{"compound": "CoCl2", "space_group": "P-3m1, trigonal", "lab value": "CoCl2 (rhombohedral, R-3m): ordered moment 3.1 μB (for Co, neutron diffraction)", "method": "LDA (VWN)+U", "maximum atom-resolved spin moment [μ_B]": 2.663}
{"compound": "ScAlN2", "space_group": "P3m1, trigonal", "system": "neutral native Sc interstitial, 36-atom supercell", "method": "DFT (LDA)", "largest host-atom relaxation distance [Å]": 0.646}
{"compound": "Se2S", "space_group": "P1, triclinic", "method": "PBE+D3(BJ)", "V/N [Å³/atom]": 23.9}
{"compound": "GaAlNP", "space_group": "R3m", "system": "(11-20) surface, 6.9 Å film", "method": "DFT (LDA)", "remark": "doubtful: it includes the strain energy of another functional's geometry", "surface energy per unit area [J m-2]": 0.70}
{"compound": "Ca4SnPbO8", "space_group": "P2/m, monoclinic", "method": "PBE+D3", "highest Γ-point phonon frequency of the simulation cell [cm^-1]": 557.5, "energy relative to the composition-weighted average of Ca2PbO4 and Ca2SnO4 in their Pbam forms [meV per atom]": 2.294}
{"compound": "FeBiSbTe4", "space_group": "R3m, rhombohedral", "system": "two-dimensional structure, 1 monolayer", "method": "optB88-vdW", "DOS within ~0.2 eV of E_F [states/eV per atom]": 0.638, "DOS spin polarization near E_F [%]": -75.76, "maximum atom-resolved spin moment [μ_B]": 3.260}
{"compound": "Ba2CaPbTi4O12", "space_group": "I4mm, tetragonal", "method": "DFT-PBEsol", "energy relative to the composition-weighted average of BaPbTi2O6 and BaCaTi2O6 in their P4mm forms [meV per atom]": 2.035}
{"compound": "InGaSeTe", "space_group": "R3m, rhombohedral", "system": "two-dimensional structure, 3-layer", "method": "PBE+D3(BJ)", "theoretical min. direct gap [eV]": 0.720}
{"compound": "SiO2", "system": "film with its surfaces parallel to the (0001) planes, ~9 Å thick", "method": "DFT-PBE", "conduction band minimum below the vacuum level [eV]": 4.77}
{"compound": "corundum-type Ga2O3 (10-11)", "system": "thickness t = 8.4 Å", "method": "HSE06@PBE", "ionisation energy [eV]": 8.74}
{"compound": "MnP2GeSe6", "space_group": "C2", "system": "sheet, 2 layers", "method": "rev-vdW-DF2", "maximum atom-resolved spin moment [μ_B]": 4.169}
{"compound": "LaIrP (110)", "space_group": "I41md, tetragonal", "system": "thickness t = 7.3 Å", "method": "DFT-PBEsol", "work function Φ [eV]": 3.50}